Calculated properties

[DFT-PBEsol] YPd2Al3 [P6/mmm]: single-crystal elastic constant C33 = 257.7 GPa, single-crystal elastic constant C44 = 71.79 GPa, Poisson's ratio (Voigt–Reuss–Hill average) = 0.262, longitudinal acoustic velocity (polycrystalline average) = 5.939 km/s, isotropic aggregate V_S = 3.374 km/s, θ_D from the mean sound velocity = 432.7 K
[DFT-PBEsol] Ru2CoAl3 [#123]: single-crystal elastic constant C33 = 340.2 GPa, single-crystal elastic constant C44 = 131.7 GPa, Poisson's ratio (Voigt–Reuss–Hill average) = 0.269, longitudinal acoustic velocity (polycrystalline average) = 6.926 km/s, isotropic aggregate V_S = 3.895 km/s, θ_D from the mean sound velocity = 554.4 K
[DFT-HSE06] Pt3Te2 [R32]: single-crystal elastic constant C33 = 188.1 GPa, single-crystal elastic constant C44 = 38.56 GPa, Poisson's ratio (Voigt–Reuss–Hill average) = 0.339, longitudinal acoustic velocity (polycrystalline average) = 3.609 km/s, isotropic aggregate V_S = 1.781 km/s, θ_D from the mean sound velocity = 215.6 K
[DFT-HSE06] BaAg2Si2 [#139]: single-crystal elastic constant C33 = 118.5 GPa, single-crystal elastic constant C44 = 51.81 GPa, Poisson's ratio (Voigt–Reuss–Hill average) = 0.241, longitudinal acoustic velocity (polycrystalline average) = 4.438 km/s, isotropic aggregate V_S = 2.593 km/s, θ_D from the mean sound velocity = 306.3 K
[DFT-PBEsol] NbW2Au3 [#123]: single-crystal elastic constant C33 = 321.6 GPa, single-crystal elastic constant C44 = 133.5 GPa, ħω_p (directional average) = 6.741 eV, basal-plane Drude plasma energy ħω_p = 7.431 eV, mean ρ_0 × λ over crystal directions = 6.595 10⁻¹⁶ Ω m², in-plane ρλ product = 5.165 10⁻¹⁶ Ω m²
[DFT-PBEsol] V4AgAlC2 [#187]: single-crystal elastic constant C33 = 313.9 GPa, single-crystal elastic constant C44 = 84.15 GPa, Poisson's ratio (Voigt–Reuss–Hill average) = 0.254, longitudinal acoustic velocity (polycrystalline average) = 7.157 km/s, isotropic aggregate V_S = 4.109 km/s, θ_D from the mean sound velocity = 594.3 K
[DFT-PBEsol] SrPdP [#109]: single-crystal elastic constant C33 = 165.2 GPa, single-crystal elastic constant C44 = 39.31 GPa, Poisson's ratio (Voigt–Reuss–Hill average) = 0.309, longitudinal acoustic velocity (polycrystalline average) = 4.787 km/s, isotropic aggregate V_S = 2.515 km/s, θ_D from the mean sound velocity = 303.4 K
[DFT-PBEsol] MoNb5N6 [#187]: single-crystal elastic constant C33 = 647.0 GPa, single-crystal elastic constant C44 = 176.2 GPa, Poisson's ratio (Voigt–Reuss–Hill average) = 0.264, longitudinal acoustic velocity (polycrystalline average) = 8.370 km/s, isotropic aggregate V_S = 4.741 km/s, θ_D from the mean sound velocity = 720.5 K
[DFT-PBEsol] CaRuRhP2 [I-4m2]: single-crystal elastic constant C33 = 175.3 GPa, single-crystal elastic constant C44 = 79.46 GPa, ħω_p (directional average) = 3.851 eV, basal-plane Drude plasma energy ħω_p = 3.542 eV, free-carrier plasma energy in the c direction = 4.404 eV, mean ρ_0 × λ over crystal directions = 17.00 10⁻¹⁶ Ω m²
[DFT-PBEsol] MgAg2ZrSe4 [I-42m]: single-crystal elastic constant C33 = 57.00 GPa, single-crystal elastic constant C44 = 8.57 GPa, Poisson's ratio (Voigt–Reuss–Hill average) = 0.431, longitudinal acoustic velocity (polycrystalline average) = 3.533 km/s, isotropic aggregate V_S = 1.232 km/s, θ_D from the mean sound velocity = 139.7 K
[DFT (LDA)] Ba2Zn2OSe2F2 [I4/mmm]: single-crystal elastic constant C33 = 89.81 GPa, single-crystal elastic constant C44 = 41.68 GPa, Poisson's ratio (Voigt–Reuss–Hill average) = 0.305, longitudinal acoustic velocity (polycrystalline average) = 4.537 km/s, isotropic aggregate V_S = 2.403 km/s, θ_D from the mean sound velocity = 305.0 K
[DFT-PBEsol] Nb3Co2Mg3 [#189]: single-crystal elastic constant C33 = 215.3 GPa, single-crystal elastic constant C44 = 35.32 GPa, Poisson's ratio (Voigt–Reuss–Hill average) = 0.346, longitudinal acoustic velocity (polycrystalline average) = 5.621 km/s, isotropic aggregate V_S = 2.730 km/s, θ_D from the mean sound velocity = 360.9 K
[DFT-r2SCAN] ordered Mg2Si0.5Ge0.5 [#166]: single-crystal elastic constant C33 = 124.9 GPa, single-crystal elastic constant C44 = 51.37 GPa, Poisson's ratio (Voigt–Reuss–Hill average) = 0.160, longitudinal acoustic velocity (polycrystalline average) = 6.988 km/s, isotropic aggregate V_S = 4.446 km/s, θ_D from the mean sound velocity = 525.4 K
[DFT-PBEsol] NbVCu2Ge4 [#99]: single-crystal elastic constant C33 = 235.9 GPa, single-crystal elastic constant C44 = 92.73 GPa, Poisson's ratio (Voigt–Reuss–Hill average) = 0.264, longitudinal acoustic velocity (polycrystalline average) = 5.726 km/s, isotropic aggregate V_S = 3.243 km/s, θ_D from the mean sound velocity = 442.6 K
[DFT-PBEsol] CsLiZnF6 [#149]: single-crystal elastic constant C33 = 29.87 GPa, single-crystal elastic constant C44 = 9.38 GPa, Poisson's ratio (Voigt–Reuss–Hill average) = 0.343, longitudinal acoustic velocity (polycrystalline average) = 3.072 km/s, isotropic aggregate V_S = 1.504 km/s, θ_D from the mean sound velocity = 198.6 K
[DFT-PBEsol] SnGeSi4 [#156]: single-crystal elastic constant C33 = 159.9 GPa, single-crystal elastic constant C44 = 42.22 GPa, Poisson's ratio (Voigt–Reuss–Hill average) = 0.256, theoretical Vickers hardness (H_v, empirical model) = 6.637 GPa, longitudinal acoustic velocity (polycrystalline average) = 6.000 km/s, isotropic aggregate V_S = 3.437 km/s